Task: estimate the MACE-MPA-0 (machine-learned potential) result for chalcopyrite MgSnSb2.
Answer: volume per atom 35.2 A^3/atom